Calculated properties

DFT (LDA) gives wurtzite-structure AlN with 27.1% of its cation sites occupied by Sc ((0001) film, equibiaxial strain -1%, one SQS realization (Al₃₅Sc₁₃N₄₈), single polarization domain) (remark: not checked against measurements) a piezoelectric constant e33 of 2.14 C/m², a piezoelectric constant e31 of -0.79 C/m², a piezoelectric constant e15 of -0.36 C/m² and a piezoelectric constant e31,f of a clamped film of -1.98 C/m².
optB88-vdW//rev-vdW-DF2 gives the reaction (MeCp)* → cyclo[C(CH2)CHCHCHCH]* + H* on Al/Sc-terminated Al3Sc(111) (remark: the same calculation in rev-vdW-DF2 missed its lab check) an activation barrier from the adsorbed reactant of 1.35 eV.
r2SCAN+rVV10 predicts that rutile TiO2 with 2 Al for Ti and 1 O vacancy in 16 formula units (lowest arrangement found, (110) film strained 50% of the way to the lattice of RuO2, space group Cm, the ideal rutile cell's axes a ≤ b) (remark: not checked against measurements; the rutile cell can't hold a distortion that may lower it; for one orientation of the dopants; undoped rutile TiO2 comes out much too soft; includes local shifts around the defects) has a mean polar displacement of Ti along a of 0.036 Å, a mean polar displacement of Ti along b of 0.036 Å and a mean polar displacement of Ti along c of 0.060 Å.
HSE06 on r2SCAN geometries predicts that a Ga atom (bonded to 4 O; 3.09 Å from the defect) at interstitial H (charge +1; as a hydroxyl; nearest metals Ga at 2.4 Å, Zn at 2.7 Å, Zn at 2.9 Å, Zn at 2.9 Å and Ga at 3.1 Å) in a-InGaZnO₄ (low density, 5.24 g/cc) (remark: such values missed their lab check; a learned potential made the glass) has a quadrupole coupling C_Q of ⁷¹Ga of -19.4 MHz.